Simulation summary

| compound | space group | case | method | result |
|---|---|---|---|---|
| Ti8Si7Ge | P2/m | neutral Si vacancy (site 2 of 5), 32-atom cell | DFT (PBEsol) | average DOS within approximately ±0.4 eV of the Fermi level 0.673 states/eV per atom |
| rock salt ZrN | Fm-3m, cubic | neutral missing N atom (V(N)), 32-atom host supercell, N-rich regime | SevenNet-l3i5 (machine-learned potential) | defect formation energy 3.06 eV |